Q: What does HSE06-D3(BJ)//r2SCAN+rVV10 give for tricarbonyl(trimethylenemethane)ruthenium adsorbed on a full inhibitor layer of butanoic acid (bound by nPrCOOH + OH* → C4H7O2* + H2O; 3.4 per nm²) on amorphous SiO2 with 4.1 OH per nm² (1.45 nm² cell) (remark: not checked against measurements; one patch of a glass that a learned potential made; the slab has a lower form)?
A: The molecular adsorption energy (negative if bound) is -0.69 eV.